Formula & Space group & System & Theory & Result \\
\hline
TiCoSi & No. 189 & +2.4% uniaxial strain along [11-20], other dimensions held & rSCAN & near-Fermi-level density of states (DOS, window half-width ≈ 0.2 eV) 0.706 states/eV per atom \\
HfRu$_2$Sb & No. 123 & - & WC & near-Fermi-level density of states (DOS, window half-width ≈ 0.2 eV) 0.384 states/eV per atom; Fermi velocity averaged over the Fermi surface 4.253 10⁵ m/s \\